Formula	Symmetry	System	Method	N(E) within ~0.4 eV of EF [states/eV per atom]
MoSnSe4	Cm	point defect V(Se)⁰ (next to 2 Mo and 1 Sn), supercell of 36 atoms	HSE	0.273
UBC (uranium borocarbide)	Cmcm	point defect H(i)⁰, supercell of 24 atoms	r²SCAN	1.124
SnIr2LaGe	Cmme	point defect Co(Ir) (5-fold site), 1 out of 12	r2SCAN+rVV10	0.560
ordered ZrSe1.5Te0.5	Cc	-	LDA	0.170
MoP (molybdenum phosphide)	P3m1	point defect Y(Mo), 1 out of 18	GGA-PBEsol	0.419
InSc7	Fm-3m	point defect V(Sc)⁰ (next to 12 Sc), supercell of 32 atoms	r²SCAN	1.555
Bi4Ba3O12	Im-3	-	r²SCAN	0.077
Zr5N5O2	C2/m	-	WC	0.129